First-principles data

When K3OBr(1 0 1) surface [P4/mbm, #127] (10.6 Å thick layer) is calculated with SCAN+rVV10, the ionisation energy is 1.72 eV. When a (100) film of BaCdBiF (with a thickness of about 9 Å, orientation given in the ordered crystal's own axes) is calculated with HISS, the ionisation energy is 3.26 eV. We ran DFT (r2SCAN) on Si3Ge2Sn(0 1 0) surface [Cm, #8] (H-capped slab of thickness 4.0 Å) and found that its ionisation energy is 5.11 eV. We ran mBEEF on YAgSe2(11-20) surface [P-3m1, #164] (4.0 Å thick layer) and found that its ionisation energy is 5.75 eV. When KMnSbI6(11-20) surface [P312, #149] (15.1 Å thick layer) is calculated with hybrid DFT (HSE06), the ionisation energy is 6.70 eV. When S substituting for Sb in a sheet of SbSeO (1 in 10) is calculated with mBEEF (remark: doubtful), the ionisation energy is 5.38 eV. We ran N12-SX on InGa3Al2N6(10-10) surface [P31m, #157] (14.5 Å thick layer) and found that its ionisation energy is 6.52 eV. When the (010) surface of MgCd2STe2 [Cm] (6.6 Å film) is calculated with hybrid DFT (HSE06), the ionisation energy is 6.14 eV.